DFT results

According to r2SCAN, S at the Al site in the (111)-oriented Al3Sc/TiN coincidence-lattice interface with Ti-terminated TiN (most stable site, one solute atom per 0.87 nm², matched at 1:4 surface cells, rotated by 0°, TiN strained by -3.4% and -3.4%) (remark: an idealized interface, with no sites tried inside the TiN) has a shortest S–Ti interatomic distance involving the solute of 2.47 angstrom, a shortest S–Sc interatomic distance involving the solute of 2.80 angstrom, a shortest S–Al interatomic distance involving the solute of 2.93 angstrom, a Hirshfeld-projected local moment on the S impurity atom of 0.00 Bohr magnetons and a site volume of the S solute from Voronoi tessellation of 16.9 Å3.
According to r²SCAN molecular dynamics, the recoil ejection of F from the surface of Si(100)-(2×1), with one H on each dimer atom, then modified (added HF: 0.8 per nm²) (kick along the outward normal to the F atom, which has 1 F-Si bond to the surface and is outermost, 1.18 nm² cell at 0 K, one trajectory after a recoil of 7.33 eV) has a site-projected magnetic moment of the F (atomic spheres) at 6.47 fs of 0.00 Bohr magnetons, a site-projected magnetic moment of the F (atomic spheres) at 13.98 fs of 0.00 Bohr magnetons, a site-projected magnetic moment of the F (atomic spheres) at 22.8 fs of 0.00 Bohr magnetons, a site-projected magnetic moment of the F (atomic spheres) at 33.3 fs of 0.39 Bohr magnetons, a site-projected magnetic moment of the F (atomic spheres) at 45.3 fs of 0.47 Bohr magnetons and a site-projected magnetic moment of the F (atomic spheres) at 60.3 fs of 0.50 Bohr magnetons.
According to rev-vdW-DF2//r²SCAN+rVV10, bis(ethylcyclopentadienyl)ruthenium adsorbed on a full inhibitor layer of benzotriazole (bound by benzotriazole → C6H5N3*; 1.9 per nm²) on Ru (0001), bare (1.57 nm² cell) (remark: not checked against measurements) has an E_ads of the molecule (negative = bound) of -0.95 eV.
At the r²SCAN+rVV10 level, the reaction O-H* + Ru(C6H6)(chd) → O-Ru(C6H6)(chd·H)* (Ru(C6H6)(chd) = (benzene)(1,3-cyclohexadiene)ruthenium) on amorphous WO3, OH coverage 4.1 nm⁻² (native WOx model) (1.46 nm² cell) (remark: one patch of a glass that a learned potential made) shows a length of the new H-C bond in the product of 1.09 angstrom and a length of the new Ru-O bond in the product of 2.21 angstrom.
At the RPBE on rescaled rev-vdW-DF2 geometries level, a substitutional N atom in the top layer of Cu(110) (N relaxes off the site) (remark: the same calculation in rev-vdW-DF2 missed its lab check on pure metals) shows a reaction energy of N-for-Cu substitution by NH3 gas, with 3/2 H2(g) and solid Cu as by-products of 2.70 eV and a segregation energy relative to the equivalent site 3.7 Å below the surface (negative if this site is favored) of -1.11 eV.
According to PBEsol ΔSCF on r²SCAN+rVV10 geometries, an N atom (bonded to 2 H and C, and to Hf of the surface; donating an H bond to O) of intact adsorbed aniline on aminated monoclinic HfO2(001), with 3.8 bridging NH2 and 3.8 bridging OH per nm² (coverage 0.95 per nm²) (remark: its lab check passed, but had no case like this; the surface is metastable, as it has a lower form) has a N 1s core ionization energy (relative to the vacuum level of the surface with no adsorbate, calibrated using one experimental peak) of 404.40 eV.
At the r2SCAN level, the 11 non-hydroxyl O atoms (those within 4 Å of the defect) at interstitial H (charge +1; as a hydroxyl; nearest metals Zn at 2.6 Å, In at 2.7 Å, In at 2.8 Å, Ga at 3.2 Å and Ga at 3.2 Å) in low-density a-InGaZnO4 (ρ = 5.53 g/cm³) (remark: not checked against measurements; a learned potential made the glass; includes a lasting rearrangement of the glass; without the cell's charged background, about 0.2 eV higher per unit of positive charge) shows a mean initial-state O 1s core-level shift (CLS) in binding energy vs. the same atoms without the defect of 0.14 eV.
At the B3LYP-D4/C-PCM level, the first transition state in the aqueous cleavage of the Si-N bond of SiH2(NH2)-NHSiH3 (a cluster model of hydrogen-rich nitride or polysilazane) by water (helped by H3PO4) (3 further explicit waters, etchant at 1 mol/L, associative path; at this point: Si-O forms) shows a Si-N bond distance (bond to the leaving group) of 1.712 angstrom, a magnitude of the imaginary vibrational frequency of 59 cm-1, a d(Si–O) of the forming bond of 2.214 angstrom and a ∠(incoming group···central atom–leaving group) of 81 degrees.
According to ωB97M-V/SMD//B3LYP-D4, the aqueous reaction H2O + Si(OH)2(SiH3)2 → Si(OH)3(SiH3) + SiH4 (undissociated molecules at 1 mol/L in pure water, no explicit solvent) (remark: checked against only a few measurements) has a reaction free energy at 25 °C of -127.6 kJ/mol and a ΔE_elec of reaction of -112.7 kJ/mol.
According to HSE06 at r²SCAN's lattice, the H(i)–P(N) center in wurtzite GaN (space group P63mc) (charge -1, Cs symmetry, local vibrational mode: the highest of 3, mainly a stretch of Ga-H) has a harmonic frequency of 1801 cm-1.
At the RPBE level, a single Ru adatom on Co(0001) with Ga in a quarter of its top layer (remark: the added element's arrangement is assumed) shows a nearest-neighbor Co distance at the lowest-energy site of 2.38 angstrom, an elevation above the unadsorbed surface's outermost atom at the energetically lowest site of 1.43 angstrom, a Bader charge q in the most favorable site of -0.12 e and an abs(μ_spin) on the adatom (Hirshfeld, lowest site) of 2.19 Bohr magnetons.
At the a collision-limit estimate on PBE0-D3(BJ) level, the gas-phase reaction TiF3Cl → TiF3 + Cl (remark: not checked against measurements) shows a log10 of an upper bound on the high-pressure rate constant in s⁻¹ at 200 °C of -26.2, a log10 of an upper bound on the high-pressure rate constant in s⁻¹ at 300 °C of -18.7 and a log10 of an upper bound on the high-pressure rate constant in s⁻¹ at 400 °C of -13.5.
According to CCSD(T)//ωB97X-D3(BJ), the gas-phase ion-pair formation e⁻ + MoF2Cl2 → MoFCl2⁺ + F⁻ + e⁻ (remark: not checked against measurements) has a thermodynamic energy threshold E_thr at 0 K of 10.31 eV.
At the LAK on r²SCAN geometries level, an O atom (bonded to 2 In and 1 Ga; 2.66 Å from the defect) at an O vacancy holding two H (charge +2; as one H on metal and a hydroxyl; the missing O was bonded to 1 In and 2 Ga; nearest metals In at 2.0 Å, Ga at 2.2 Å, Ga at 2.2 Å, Ga at 3.2 Å and In at 3.3 Å) in a-In-Ga-O (cation ratio In:Ga = 1:1) (remark: such values missed their lab check; a learned potential made the glass; the structure isn't a minimum in HSE06) shows a ¹⁷O quadrupole coupling C_Q (eQV_zz/h) of 5.03 MHz.
According to a collision-limit estimate on ωB97M(2)//PBE0-D3(BJ), the gas-phase reaction Ru(CO)3 → Ru(CO)2 + CO (remark: not checked against measurements; a ground state's spin is unsure) has a log10 of an upper bound on the high-pressure rate constant in s⁻¹ at 200 °C of -0.4, a log10 of an upper bound on the high-pressure rate constant in s⁻¹ at 300 °C of 2.7 and a log10 of an upper bound on the high-pressure rate constant in s⁻¹ at 400 °C of 4.9.
According to r2SCAN, a self-supporting film (orientation (100), thickness 0.41 nm) of Au (space group Fm-3m) (2 atomic layers) (remark: not checked against measurements) has an energy ΔE above the bulk crystalline phase (T = 0 K) of 0.582 eV per atom and an excess energy per unit nominal surface area at 0 K of 1.10 J/m2.
At the ωB97X-D3(BJ) level, gaseous ZrH2F2 (name: difluorodihydridozirconium) shows a ZPE of 0.432 eV, a min. harmonic vib. freq. of 164 cm-1 and a maximum harmonic wavenumber ν̃_max of 1760 cm-1.
At the r²SCAN-D4//ωB97X-D3(BJ) level, gaseous CoCl⁻ (quartet, anion of: cobalt monochloride) (remark: the doublet is spin-contaminated, so the true gap may differ much) shows an electronic energy difference E(doublet) − E(quartet) of 0.42 eV.
According to DD-PBE0 on HSE06 geometries, Si on N's site in wurtzite AlN (space group P63mc) (charge +1, spin 1, about Cs symmetry, nucleus: Si with 4 Al at 2.26 to 2.41 Å, part of the defect and with the most spin) (remark: the isotropic part lacks core polarization) has a Fermi-contact hyperfine coupling a for silicon-29 of -14.4 MHz and an A_dip(²⁹Si) (A∥ = A_iso + 2A_dip) of 37.3 MHz.
At the r2SCAN level, the O(i)–F(i) center in zinc-blende Si0.5Ge0.5 (space group F-43m) (an ordered alloy, charge -1, Cs symmetry, local vibrational mode: the 5th highest of 7 found about its light atoms, in a phonon gap) (remark: its lab check passed, but had no case like this; the defect has a further local mode, which wasn't calculated) shows a ²⁸Si→³⁰Si isotope shift of the harmonic frequency for one Si atom 1.63 Å from the defect's O of -3.2 cm-1.
At the ωB97X-D3(BJ) level, the homogeneous gas reaction HfCl4 + SiCl2 → Hf(SiCl3)Cl3 (bond insertion) (remark: the bond is only partly broken in the product) shows a net atomic charge of Hf in the product from Hirshfeld population analysis of 0.53 e and a net atomic charge of Si in the product from Hirshfeld population analysis of 0.20 e.
According to r²SCAN+rVV10, lutetium-doped Al0.67Sc0.33N, rocksalt phase, doping level 16.7% of cation sites (stress-free, one quasi-random Al24Sc16Lu8N48 cell) has an effective coordination number of Al of 5.7, an average bond length of Al of 2.096 angstrom, an effective coordination number of Sc of 5.8, an average bond length of Sc of 2.197 angstrom, an effective coordination number of Lu of 5.9 and an average bond length of Lu of 2.251 angstrom.
At the harmonic transition-state theory on optB88-vdW//rev-vdW-DF2 level, the elementary step HCOOH* + F* ⟶ HCOO* + HF* on F-precovered Mo(110) at 7.1 F per nm² (1.12 nm² cell) (remark: the same calculation in rev-vdW-DF2 missed its lab check on clean surfaces' barriers; the layer rearranges into a higher form than its reference, and a lower one may exist) shows a log10 of the forward reaction rate per site in s⁻¹ at unit coverages and 200 °C of 9.0, a log10 of the forward reaction rate per site in s⁻¹ at unit coverages and 300 °C of 9.6 and a log10 of the forward reaction rate per site in s⁻¹ at unit coverages and 400 °C of 10.1.
At the HISS level, O vacancy with added H near the amorphous SiO2/amorphous InGaZnO4 interface (model 2) (3.2 Å into the amorphous InGaZnO4 from interface 1) (remark: one site in one model; includes a wider rearrangement of the stack; not checked against measurements) shows a binding energy of H relative to a free H atom (positive if bound), charge state +1 before and after binding of 4.05 eV and a binding energy with respect to atomic H (positive = exothermic binding) at EF = EC of amorphous InGaZnO4 of 3.14 eV.
According to r2SCAN, a self-supporting film (orientation (111), thickness 1.9 nm) of Ag (space group Fm-3m) (8 atomic layers) (remark: not checked against measurements) has an energy ΔE above the bulk crystalline phase (T = 0 K) of 0.104 eV per atom and an excess energy per unit nominal surface area at 0 K of 0.91 J/m2.
According to ωB97M-V//r²SCAN+rVV10, the reaction nPrCOOH → C4H7O2* + H* (by O-H scission, opening one of the surface's Si-O bonds; nPrCOOH = butanoic acid) on methylated amorphous SiO2 (a model of SiOCH), with 2.8 Si-CH3 and 1.4 OH per nm² (1.45 nm² cell) (remark: not checked against measurements; one patch of a glass that a learned potential made; the slab may have a lower form) has a reaction energy before product desorption, relative to the separated reactants of -0.11 eV.
At the r²SCAN with HSE06 band edges level, the point defect Fe(In) in ordered In0.125Al0.875N (space group Cm) (an ordered alloy) (remark: this method missed its lab check) shows a max. stable charge state q of 2 e and a lowest stable charge state of -1 e.
According to r²SCAN+rVV10, a stack of α-In2Se3-type In2S3 (fourfold side up), α-In2Se3-type In2S3 (fourfold side down) and α-In2Se3-type In2S3 (fourfold side up) (bottom to top) in AcBbA BcCaB CbAaC stacking (sites lettered from the bottom, anions in capitals) (remark: not checked against measurements) has a change in average atomic-site electrostatic potential from layer 1 to layer 2 (numbered from the bottom up) of 30.3 mV, an interlayer charge transfer (electrons moving from layer 1 up to layer 2) of -0.10 ×10¹² cm⁻², a change in average atomic-site electrostatic potential from layer 2 to layer 3 (numbered from the bottom up) of -11.3 mV and an interlayer charge transfer (electrons moving from layer 2 up to layer 3) of -0.33 ×10¹² cm⁻².
According to r²SCAN+rVV10//rev-vdW-DF2, the reaction CH3CH(CH3)NH2* → CH3C(CH3)NH2* + H* on Rh(111) (remark: not checked against measurements; the slab's lower magnetic state isn't used) has a ΔEr (each adsorbed species calculated separately) of -0.23 eV.
At the r²SCAN+rVV10//rev-vdW-DF2 level, CNH on Ir(111) (remark: the same calculation in rev-vdW-DF2 missed its lab check) shows a formation energy w.r.t. CH4(g) + NH3(g) + H2(g) of 1.61 eV.
According to r²SCAN + T-matrix and Boltzmann transport, As on Si's site in beta-Si3N4 (space group P63/m) (charge +1, no free-carrier scattering, 1e20 defects/cm³) (remark: this method missed its lab check on dopants that give free carriers; the defect's scattering is probably a little low; this method makes the pure crystal's conductivity far too high) has an average inverse relaxation time for phonon-defect scattering at 2 THz of 0.46 ns⁻¹, an average inverse relaxation time for phonon-defect scattering at 3 THz of 4.1 ns⁻¹, an average inverse relaxation time for phonon-defect scattering at 4 THz of 13 ns⁻¹, an average inverse relaxation time for phonon-defect scattering at 6 THz of 110 ns⁻¹, an average inverse relaxation time for phonon-defect scattering at 8 THz of 88 ns⁻¹ and an average inverse relaxation time for phonon-defect scattering at 12 THz of 85 ns⁻¹.
According to r²SCAN+rVV10, HfO2:Al (monoclinic P21/c, 12.5 cat.% Al, compensating V_O at 3.12% of O sites, dopants sequentially filling adjacent cation planes ⊥ polar-phase c axis) (stress-free, Hf28Al4O62 cell) has a unit-cell angle β of 99.7 degrees and a volume/cation of 33.74 Å3.